At the GW (G0W0 from HSE06) level, Sr3WO6 (C2/m) shows a calculated lowest direct bandgap of 5.267 eV and a median energy of optical transitions of 10.40 eV.
According to M06-SX, orthorhombic K3AuSn4 (Pmmn) (at a pressure of 2 GPa) has a calculated lowest direct bandgap of 0.937 eV.
According to RS-DDH, tetragonal Mg2SnTe4 (I-42m) has a calculated lowest direct bandgap of 2.132 eV.
At the TPSSh level, tetragonal Cu2CaGeSe4 (I-42m) shows a calculated lowest direct bandgap of 1.507 eV.
According to revM06, Hg2STe (R3m) has a calculated lowest direct bandgap of 0.695 eV.
According to HSE, tetragonal Rb2ZnCdAs2 (P-4m2) has a calculated lowest direct bandgap of 0.730 eV.
At the RS-DDH level, tetragonal AlHf2NbO8 (I-4m2) shows a calculated lowest direct bandgap of 4.615 eV.
According to GW (G0W0 from r2SCAN), monoclinic C8H7NO2 (P21) (at a pressure of 0.5 GPa) has a calculated lowest direct bandgap of 4.667 eV.
According to HSE, rhombohedral Ti5Pt4NiGe5 (R3m) has a calculated lowest direct bandgap of 1.691 eV.
According to LDA, monoclinic Mg2ZnSnO4 (C2/m) has a calculated lowest direct bandgap of 1.401 eV.
According to B3PW91, tetragonal HfGeN2O (I4mm) has a calculated lowest direct bandgap of 2.421 eV.
According to SCAN, hexagonal BaGe3O4 (P-62c) (+2.4% biaxial strain in (10-10), no Poisson relaxation) has a calculated lowest direct bandgap of 2.571 eV.
At the LDA level, triclinic Pb4H6Cl10Si4 (P-1) (uniaxial [100] strain of -3.6%, laterally clamped) shows a calculated lowest direct bandgap of 2.362 eV.
According to HSE, rhombohedral Pb4Sn3Te7 (R3m) has a calculated lowest direct bandgap of 0.754 eV.
According to WC, RbLiCrO4 (P31c) has a calculated lowest direct bandgap of 3.177 eV.
At the r2SCAN+rVV10 level, C24H15F6O8SbS8 (P-1) shows a calculated lowest direct bandgap of 0.199 eV.